antipolar o-Hf₀.₅Zr₀.₅O₂ (001) film (Pbca, freestanding, 6 cation layers thick), orientation given in the axes of a 10.0 × 5.2 × 5.1 Å cell, Hf planes alternating with Zr planes, 2 HF per surface, in-plane cell area 53 Å²
functional: PBEsol on r2SCAN+rVV10 geometries
remark: not checked against measurements
surface energy (mean of both faces, relative to the crystal and free HF at 0 K): 0.2 J/m²
energy relative to the bulk monoclinic (P21/c) phase and free HF at 0 K: 83.2 meV per cation
energy of the crystal that it was cut from relative to the bulk monoclinic (P21/c) phase: 41.1 meV per cation